Computed values

We ran r2SCAN+D3(BJ) on Pd_Ag (site 1 of 3) in Cu2Ag5 [No. 166] (sublattice concentration 1/20) and found that its substitution energy is -0.39 eV.

When Ge substituting for Ga in Ti4GaSn [P-6m2] (1 in 6) is calculated with DFT-PBEsol, the substitution energy is -0.50 eV.

When Re substituting for Ta in theta-TaN [P-6m2] (1 in 18) is calculated with DFT (r2SCAN), the substitution energy is 3.77 eV.

We ran hybrid DFT (HSE06) on Se_O in alpha-cristobalite germanium(IV) oxide (sublattice concentration 1/16) and found that its substitution energy is 2.73 eV.

We ran PET-OMAD-S (machine-learned potential) on B_Ge (site 2 of 2) in CdAg4Ge2S7 [No. 9] (sublattice concentration 1/4) and found that its substitution energy is 0.37 eV.

We ran SevenNet-0 (machine-learned potential) on Nb_Al (11-fold site) in Al3Cu2 [No. 164] (sublattice concentration 1/18) and found that its substitution energy is 0.05 eV.

We ran DFT (r2SCAN) on Nb_V in Co9V2Ti [No. 123] (sublattice concentration 1/8) and found that its substitution energy is 0.22 eV.

When P_Sn in rock-salt stannous selenide [No. 225] (sublattice concentration 1/16) is calculated with DFT-PBEsol (remark: doubtful), the substitution energy is 1.81 eV.

When Ca_Sr in Rh2SrB2N [No. 139] (sublattice concentration 1/5) is calculated with DFT-PBEsol, the substitution energy is -0.17 eV.

We ran hybrid DFT (HSE06) on Ag_Mn (site 1 of 2) in TaFeMn2O6 [No. 146] (sublattice concentration 1/8) (remark: doubtful: it includes the strain energy of another functional's geometry) and found that its substitution energy is 4.76 eV.

When Sb_S in La2BaS4 [No. 122] (sublattice concentration 1/16) is calculated with vdW-DF2 (remark: doubtful: it includes the strain energy of another functional's geometry), the substitution energy is 3.87 eV.

We ran SOGGA on In_Ga (site 8 of 8) in Ga2AsSb [No. 1] (sublattice concentration 1/16) (remark: doubtful: it includes the strain energy of another functional's geometry) and found that its substitution energy is 0.33 eV.

We ran BLYP on P_S (site 1 of 5) in Sn3Zr2S5Se5 [No. 1] (sublattice concentration 1/10) (remark: doubtful: it includes the strain energy of another functional's geometry) and found that its substitution energy is 1.66 eV.

We ran DFT-PBEsol on As substituting for Se (next to 1 Y) in Ba2YInSe5 [P21] (1 in 20) and found that its substitution energy is 2.66 eV.

We ran revTPSS on S substituting for P in Ta3AsP2 [P-6m2] (1 in 8) (remark: doubtful: it includes the strain energy of another functional's geometry) and found that its substitution energy is -0.05 eV.

When Na_Li in Cu2LiKBr4 [No. 23] (sublattice concentration 1/4) is calculated with MACE-MPA-0 (machine-learned potential), the substitution energy is 0.08 eV.

We ran PET-OMat-S (machine-learned potential) on Ga_Ti in SnTiZrS6 [No. 156] (sublattice concentration 1/4) (remark: doubtful: it includes the strain energy of another functional's geometry) and found that its substitution energy is 3.46 eV.

When Mn_Nb in Mo3Nb2Hf [No. 123] (sublattice concentration 1/8) is calculated with DFT-PBEsol, the substitution energy is 0.65 eV.

When Ge_Si in WTa2HfSi2 [No. 42] (sublattice concentration 1/12) is calculated with PET-OMAD-S (machine-learned potential), the substitution energy is 0.70 eV.

We ran MACE-MPA-0 (machine-learned potential) on Ga_Sn in CrZnSnSe4 [No. 74] (sublattice concentration 1/4) and found that its substitution energy is -0.49 eV.

When Si_Pb in scrutinyite (plumbic oxide) (sublattice concentration 1/8) is calculated with DFT-PBEsol, the substitution energy is -4.27 eV.

We ran DFT-PBEsol on Mg_Pd (site 2 of 2) in alpha-Pd3Nb (sublattice concentration 1/27) and found that its substitution energy is 0.58 eV.

We ran TM on Li_Ga in Ga2Ru2LaB [No. 123] (sublattice concentration 1/8) (remark: doubtful: it includes the strain energy of another functional's geometry) and found that its substitution energy is 1.58 eV.

When Bi_Cd (next to 4 Se) in Cd4MgS3Se2 [No. 8] (sublattice concentration 1/12) is calculated with rev-vdW-DF2 (remark: doubtful: it includes the strain energy of another functional's geometry), the substitution energy is 1.96 eV.

When Be_Al (next to 1 N) in Al6C3N2 [No. 166] (sublattice concentration 1/24) is calculated with vdW-DF-cx (remark: doubtful: it includes the strain energy of another functional's geometry), the substitution energy is -0.14 eV.

When Sb_Si (site 1 of 3) in MoCo2Si3 [No. 160] (sublattice concentration 1/12) is calculated with mBEEF (remark: doubtful: it includes the strain energy of another functional's geometry), the substitution energy is 1.48 eV.

When In substituting for Sn (next to 5 S and 1 Te) in Sn4S6SeTe [Cm] (1 in 8) is calculated with hybrid DFT (HSE06) (remark: doubtful: it includes the strain energy of another functional's geometry), the substitution energy is 0.36 eV.

We ran WC on Cd_Pd in PdZrSi [No. 62] (sublattice concentration 1/8) (remark: doubtful: it includes the strain energy of another functional's geometry) and found that its substitution energy is 2.20 eV.

When Ca substituting for Ta (site 1 of 2) in 4Hb-TaS2 [P63/mmc] (1 in 12) is calculated with r2SCAN+rVV10+SOC (remark: doubtful: it includes the strain energy of another functional's geometry), the substitution energy is 0.13 eV.

When Cl_C in Cr23C6 [No. 225] (sublattice concentration 1/6) is calculated with TM (remark: doubtful: it includes the strain energy of another functional's geometry), the substitution energy is 3.59 eV.

We ran MACE-MPA-0 (machine-learned potential) on Be_In (11-fold site) in In3Pt2 [No. 164] (sublattice concentration 1/18) and found that its substitution energy is 0.85 eV.

When Pt_Ge in orthorhombic copper germanium selenide [No. 44] (sublattice concentration 1/5) is calculated with MACE-MPA-0 (machine-learned potential), the substitution energy is 0.65 eV.